| Compound | Symmetry | System | Theory | Remark | Energy of substitution [eV] |
|---|---|---|---|---|---|
| Ti2Mo4Si5 | C2/c | As_Si (next to 6 Mo, 3 Si and 1 Ti), 1 out of 20 | DFT (PBEsol) | doubtful: it relaxed to a cell whose proportions differ from the given one's by over 8% | 0.81 |
| Nb2Mo2S7Se | P3m1 | As_S (site 1 of 7), 1 out of 21 | r2SCAN+D3(BJ) | - | 2.41 |
| Ba2La2ZnW2O12 | R-3 | Nb_W, 1 out of 4 | DFT (PBEsol) | - | 0.64 |
| L12 TaRh3 | Pm-3m | Pt_Ta, 1 out of 8 | DFT (PBEsol) | - | 3.11 |
| Au5Ag | Cmmm | Pd substituting for Ag, 1 in 6 | DFT (PBEsol) | - | -0.15 |
| ZrNi2Si2 | I4/mmm | Cu_Ni, 1 out of 10 | DFT (PBEsol) | - | 0.75 |
| Ti4InBiN2 | P-6m2 | B_N, 1 out of 8 | hybrid DFT (HSE06) | - | 1.85 |
| TaSnS2Se2 | P-3m1 | Sb substituting for S, 1 in 8 | OFR2 | doubtful: it includes the strain energy of another functional's geometry | 2.08 |
| eulytite (bismuth orthosilicate) | - | Mg_Si, 1 out of 6 | hybrid DFT (HSE06) | doubtful: it includes the strain energy of another functional's geometry | 6.92 |
| Cd3ZnSe4 | P-43m | In substituting for Zn, 1 in 4 | r2SCAN+D3(BJ) | doubtful: it includes the strain energy of another functional's geometry | 1.06 |
| WSSe | P-6m2 | I_S, 1 out of 8 | MACE-MPA-0+D3(BJ) (machine-learned potential) | - | 1.44 |
| LiScI4 | C2/m | Se_I (next to 1 Li and 2 Sc), 1 out of 24 | r2SCAN+D3(BJ) | - | 1.75 |
| Y4SeS2 | R-3m | Cl_S, 1 out of 8 | hybrid DFT (HSE06) | - | 1.93 |
| Pd2Cu | I4/mmm | Ag_Cu, 1 out of 9 | hybrid DFT (HSE06) | - | 0.47 |
| NiAlGe | F-43m | Pd_Ni, 1 out of 8 | PET-OMat-S (machine-learned potential) | - | -0.13 |
| cubic perovskite strontium nickelate | - | Mg_Ni, 1 out of 8 | r2SCAN+rVV10 | doubtful | -2.77 |
| Ti5In2N3 | R-3m | Tl substituting for In, 1 in 8 | PET-OMat-S (machine-learned potential) | - | 0.52 |
| Ti2ZnN MAX phase | - | Au_Ti, 1 out of 16 | hybrid DFT (HSE06) | doubtful: it includes the strain energy of another functional's geometry | 2.73 |
| TiCu2Al | Fm-3m | Ga_Al, 1 out of 8 | optB88-vdW | doubtful: it includes the strain energy of another functional's geometry | 0.42 |
| GaAl3N2Sb2 | Cmm2 | S_Sb, 1 out of 8 | DFT (r2SCAN) | - | -1.44 |
| Ni6Cu4Sn3Bi | Cm | Sb_Sn (8-fold site), 1 out of 9 | r2SCAN+SOC | doubtful: it includes the strain energy of another functional's geometry | -0.06 |
| Zr10Si7 | P-31m | Sn_Si (6-fold site), 1 out of 21 | DFT (r2SCAN) | - | 1.98 |
| BaCuSn | P63/mmc | Ni_Cu, 1 out of 8 | DFT (PBEsol) | - | 0.19 |
| LaSe2 | P21/c | Te substituting for Se (next to 1 Se), 1 in 16 | AM05 | doubtful: it includes the strain energy of another functional's geometry | 0.56 |